Compound & System & Theory & Remark & Result \\
\hline
a free-standing (111) film of 8 cation layers cut from polar orthorhombic (Pca21) Hf0.5Zr0.5O2 & polar axis c, Hf and Zr in alternate planes, with 4 H2O taken up on each face per 45 Å² cell & one-shot HSE06 on r2SCAN+rVV10 orbitals and geometries & not checked against measurements; some molecules are loosely bound and turn easily; sensitive to the arrangement of H; the k-mesh can miss a band edge & electron affinity χ of the positively poled surface, referenced to the bulk conduction band minimum -0.48 eV; depth of the bulk conduction band minimum below the vacuum level of the negative polar face 3.85 eV \\
freestanding (110)-oriented rutile TiO$_2$ (P42/mnm) film 4 cation layers thick & relaxed in-plane lattice parameters, as-cut surface areas, clean surfaces & HSE06 on r2SCAN+rVV10 geometries & not checked against measurements; the k-mesh can miss a band edge & bulk-referenced electron affinity (average of the two surfaces) 4.82 eV \\
a free-standing (011) film of 12 cation layers cut from polar orthorhombic (Pca21) HfO2 & polar axis c, bare & one-shot HSE06 on r2SCAN+rVV10 orbitals and geometries & not checked against measurements; it may have no barrier to the lower form; only metastable; the k-mesh can miss a band edge & electron affinity χ of the positively poled surface, referenced to the bulk conduction band minimum -0.32 eV; depth of the bulk conduction band minimum below the vacuum level of the negative polar face 2.70 eV \\
slab model of the orthorhombic Pca21 ZrO$_2$ (011) surface (free-standing, 8 cation layers) & polar axis ∥ c, biaxial strain ε = +3%, 1 × (OH⁻ on the +P face, H⁺ on the −P face) added per 40 Å² surface cell & r2SCAN+rVV10 & not checked against measurements; sensitive to the arrangement of H; the k-mesh can miss a band edge & electron affinity χ of the positively poled surface, referenced to the bulk conduction band minimum 3.04 eV; depth of the bulk conduction band minimum below the vacuum level of the negative polar face 1.36 eV \\